Within HSE, Zn4Cd2S3Se3 (P3m1) is found to have an a-axis length of 4.016 Å and a lattice parameter c of 20.04 Å.
Within GGA-PBEsol, Al5NiFe4 (P4/mmm) is found to have an a-axis length of 2.856 Å and a lattice parameter c of 14.14 Å.